Simulation summary

## Cs2ThBr5I (I4mm), +1.6% uniaxial strain along [100]
DFT-HSE06 results
unit-cell edge length c: 11.69 Å
ρ$_{calc}$: 4.259 g/cm³
⟨d$_{NN}$⟩: 3.139 Å
minimum first-shell distance around Cs: 4.095 Å
first-shell Cs bond distance (max.): 4.174 Å
mean lateral strain ε$_{lat}$: -0.399 %

## tetragonal SrYCd$_{4}$ (I-4m2)
DFT (LDA) results
heat of formation: -0.21 eV per atom

## rhombohedral Mg$_{3}$Cu$_{4}$S$_{5}$Se$_{2}$ (R3m)
DFT-r2SCAN results
min. optical phonon freq. at Γ (imag. as negative): 22.13 1/cm

## tetragonal In$_{4}$NPAs$_{2}$ (P-4m2)
GFN1-xTB (tight binding) results
remark: without LO-TO splitting
ω$_{max}$(Γ): 370 1/cm

## K2HfRuO6 (Fm-3m), on the lattice of K2NbRuO6
DFT (LDA) results
DOS within ~0.2 eV of E$_{F}$: 0.467 states/eV per atom

## chalcopyrite ZnSnSb$_{2}$, +3.6% biaxial strain parallel to (001)
DFT-PBEsol results
elastic strain energy: 15.46 meV per atom
direction-averaged in-plane stress σ$_{ip}$ (positive for tension): 2.167 GPa

## Nb3W2Mo4 (P-3m1)
MACE-MPA-0 (machine-learned potential) results
heat of formation: -0.10 eV per atom

## CdCoSnSe4 (I-4)
DFT-r2SCAN results
remark: not the ground state
min. optical phonon freq. at Γ (imag. as negative): 58.74 1/cm

## hexagonal CrSnO$_{2}$ (P6$_{3}$/mmc), +1.5% (11-20) biaxial strain, out-of-plane dimension fixed
HISS results
DOS within ~0.2 eV of E$_{F}$: 0.079 states/eV per atom
near-E$_{F}$ spin polarization: -1.17 %
maximum atom-resolved spin moment: 2.674 μB
elastic strain energy: 6.607 meV per atom
direction-averaged in-plane stress σ$_{ip}$ (positive for tension): 5.474 GPa

## tetragonal Fe$_{4}$Al$_{3}$Ge (P4/mmm)
DFT-PBEsol results
DOS within ~0.2 eV of E$_{F}$: 0.987 states/eV per atom
near-E$_{F}$ spin polarization: -50.86 %
G$_{Hill}$: 114.6 GPa
E$_{Hill}$: 288.3 GPa
elastic constant C$_{11}$: 311.1 GPa
elastic constant C$_{12}$: 146.1 GPa

## CaSnTe2 (R-3m), on the lattice of SrSnTe2
DD-r2SCANH results
computed minimum vertical band gap: 1.742 eV

## tetragonal BaIn$_{2}$Ga$_{2}$ (I4/mmm)
PET-OMat-S (machine-learned potential) results
remark: without LO-TO splitting
ω$_{max}$(Γ): 188 1/cm

## cubic TiAuAl (F-43m)
mTASK results
CBM effective mass: 0.81 mₑ

## hexagonal HgInSe (P-6m2)
MACE-MPA-0 (machine-learned potential) results
incompressibility: 15 GPa

## trigonal Ba$_{2}$NiPt$_{2}$ (P-3m1)
DFT-r2SCAN results
heat of formation: -0.49 eV per atom

## rhombohedral TlNO$_{3}$ (R3m)
DFT-PBEsol results
ρ$_{calc}$: 5.227 g/cm³
⟨d$_{NN}$⟩: 1.593 Å
cell parameter a: 5.512 Å
average of the 9 shortest interatomic distances from the Tl site: 2.944 Å
observed: TlNO3 (Pnma): density 5.8 g/cm³ (298 K)